Computed values

| crystal | system | method | Si-O distance (bond to the leaving group) [Å] |
|---|---|---|---|
| the intermediate in the aqueous cleavage of the Si-O bond of Si(CH3)(OH)2-OSiH3 (a cluster model of a low-k organosilicate) by acid hydrolysis with H3O⁺ | 3 further explicit waters, etchant at 1 mol/L, associative path; at this point: adduct | B3LYP-D4/C-PCM | 1.847 |